At the DFT (PBEsol) level, HfZrTi$_{2}$Si$_{4}$ in Pm shows a shortest Hf–neighbor distance in the first coordination shell of 2.644 Å and a first-shell Hf bond distance (max.) of 2.812 Å. According to DFT (PBEsol), Fe$_{2}$CoMnNi$_{4}$ in Pmmm has a DOS within ~0.2 eV of E$_{F}$ of 0.777 states/eV per atom, a spin polarisation in the vicinity of the Fermi level of -43.91 % and a largest atomic spin magnetic moment of 3.097 μB. According to DFT (PBEsol), ordered Cs$_{0.5}$Rb$_{0.5}$Br in P-3m1 has a static relative permittivity of 5.6. According to DFT (PBE), Ta2O5 in Pmmn has a lowest q = 0 optical phonon frequency ν$_{opt}$ (minus sign if imaginary) of 24.55 1/cm, an orientationally averaged electronic relative permittivity ε$_{r}$,∞ of 5.250 and a n$_{∞}$ (orientational average) of 2.291. Experimentally, Ta2O5 (phase not stated) has an electronic permittivity of 4.8 and a refractive index of 2.28 (at 400 nm). At the DFT (PBE) level, GaP in R-3m ((11-20)-plane biaxial strain: +2%, cell clamped out of plane) shows an energy difference ΔE with respect to the unstrained lattice of 8.565 meV atom⁻¹ and a mean biaxial stress (tension positive) of 3.301 GPa. According to DFT (PBEsol), TaNbO$_{5}$ in Pm (-1% uniaxial strain parallel to [100]) (remark: doubtful) has a conduction-band effective mass of 0.51 m_0. At the DFT (PBEsol) level, ordered Ca$_{0.75}$Sr$_{0.25}$ in Pm-3m shows a formation energy from the elements of 0.01 eV per atom. At the DFT (PBEsol) level, NiCu in Cmmm shows an atomic volume of 10.8 Å^3/atom. According to DFT-LDA, Hg$_{3}$Sb in Pm-3m (remark: doubtful) has a DOS within ~0.2 eV of E$_{F}$ of 0.529 states/eV per atom and a mean Fermi velocity ⟨v$_{F}$⟩ of 8.276 10⁵ m/s. At the PBE+rVV10L level, GaAs shows a B$_{0}$ of 64 GPa. When it is measured, the bulk modulus is 74.8 GPa (zincblende). According to DFT (PBEsol), CaCl2-type CaBr2 in Pnnm (+2.4% biaxial strain in the (100) plane) has a directionally averaged hole effective mass (harmonic mean) of 0.822 m_0, an energy difference ΔE with respect to the unstrained lattice of 3.381 meV atom⁻¹ and a mean biaxial stress (tension positive) of 0.734 GPa. According to r2SCAN+rVV10, MgLu2Al in Fm-3m has an atomic volume of 22.8 Å^3/atom. At the DFT (PBE) level, SrTaP$_{2}$Br in Ima2 (remark: doubtful: it includes the strain energy of another functional's geometry) shows a formation energy from the elements of -0.85 eV per atom. At the DFT (PBE) level, PbCuO$_{2}$ in P4/mmm shows an elastic tensor component C$_{13}$ of 62.04 GPa, an elastic tensor component C$_{33}$ of 131.3 GPa, an elastic tensor component C$_{44}$ of 36.37 GPa, a Poisson's ratio (Voigt–Reuss–Hill average) of 0.308, a polycrystalline longitudinal elastic wave velocity v$_{l}$ of 4.421 km/s and a shear sound speed (polycrystalline) of 2.329 km/s. At the MACE-MPA-0 (machine-learned potential) level, Hf$_{3}$Ti$_{3}$PtAl$_{2}$ in Amm2 shows an atomic volume of 18.6 Å^3/atom. At the rigid-ion Morse (force field) level, MnZnO2 in P3m1 (+3% biaxial strain in the (0001) plane) shows an atomic volume of 12.6 Å^3/atom. According to PET-OMat-S (machine-learned potential), NiSi in P63/mmc has a relative total energy (Pmmn phase taken as zero) of 78.86 meV atom⁻¹. At the SevenNet-l3i5 (machine-learned potential) level, brownmillerite-type Sr$_{2}$In$_{2}$O$_{5}$ (uniaxial ε_[001] = -3%, ε$_{⊥}$ = 0) shows an energy difference ΔE with respect to the unstrained lattice of 7.351 meV atom⁻¹ and a uniaxial stress (tension positive) of -4.922 GPa. At the SevenNet-l3i5 (machine-learned potential) level, Ti$_{2}$PtNiSi$_{4}$ in Pm shows an atomic volume of 15.1 Å^3/atom. According to HSE06@PBE, 4H-SiC ([11-20]–[1-100] shear strain: +1.2%) has a calculated minimum direct energy gap of 4.383 eV. As measured, unstrained SiC (cubic, F-43m) has a smallest direct gap of 6.0 eV (300 K). According to MACE-MPA-0 (machine-learned potential), Co$_{4}$IrSi$_{10}$ in C2/m has a B$_{0}$ of 178 GPa. According to PBEsol+D3(BJ), ordered HgS$_{0.5}$Se$_{0.5}$ in P3m1 (-1.2% biaxial strain parallel to (0001)) has an energy difference ΔE with respect to the unstrained lattice of 1.710 meV atom⁻¹ and a mean biaxial stress (tension positive) of -0.855 GPa. At the DFT (PBEsol) level, Co$_{3}$Cu in P-3m1 (+1.5% biaxial strain parallel to (11-20)) shows a magnetic moment per atom of 1.17 μ_B/atom. According to PET-MAD-S 1.6 (machine-learned potential), B11 TiCu (at 3 GPa) (remark: without LO-TO splitting) has an ω$_{max}$(Γ) of 313 1/cm.